Calculated properties

crystal	symmetry	case	theory	remark	result
ordered In0.4Al0.6As0.8Sb0.2	I-4m2	-	r2SCAN+D3(BJ)-ATM	-	theoretical largest spacing between adjacent energy levels near the Fermi level 1.117 eV; theoretical energy gap between occupied and unoccupied states 1.117 eV
plumboselite (Pb3SeO5)	-	In at the Se position, 1 in 4	MS-PBEl	-	theoretical largest spacing between adjacent energy levels near the Fermi level 1.439 eV; theoretical energy gap between occupied and unoccupied states 0.488 eV
ordered IrAsTe0.75Se0.25	R3	-	r²SCAN	-	onset energy of strong light absorption (abs. coeff. 10/μm) 1.951 eV; R(589 nm) 47.62 %; real part of the complex refractive index at 589 nm 5.348; 589 nm extinction coefficient 0.735; real part of the complex refractive index at 193 nm 1.717; 193 nm extinction coefficient 2.506
MnCr2TeO8	Cmmm	neutral O vacancy (next to 1 Cr, 1 Mn and 1 Te), 24-atom cell, from the pure elements	r²SCAN	not the ground state; doubtful: it includes the strain energy of another functional's geometry	formation energy E_f 2.68 eV